Calculated properties

Cu3ScGa2O6 (space group C2/m) by PET-OMAD-S (machine-learned potential) => bulk modulus 154 GPa
Ti₂VC₃ (space group I4/mmm) by DFT (LDA) => bulk modulus 302 GPa